Simulation summary

Pb3HgSnS5 (I4mm) / GGA-PBEsol / cell length a 4.122 Å / c-axis lattice parameter 28.70 Å / density ρ 7.502 g cm⁻³ / mean nearest-neighbour distance 2.755 Å / distance from sulfur to the closest atom in its first coordination shell 2.629 Å / maximum first-shell bond length around sulfur 3.102 Å
GST124 (I-4m2), at 2 GPa / GGA-PBEsol / cell length a 5.947 Å / c-axis lattice parameter 11.69 Å / density ρ 6.639 g cm⁻³ / mean nearest-neighbour distance 2.926 Å / distance from antimony to the closest atom in its first coordination shell 2.974 Å / maximum first-shell bond length around antimony 3.039 Å; vs experiment: GeSb2Te4 (stable, layered, R-3m) at ambient pressure: density 6.467 g/cm³ (calculated from lattice parameters)